DFT results

Crystal, Space group, Case, Functional, Substitution energy [eV]
Bi3SbSe3Te3, Cm, "Hf substituting for Bi (site 2 of 3), 1 in 9", PET-OMat-S+D3(BJ) (machine-learned potential), -1.85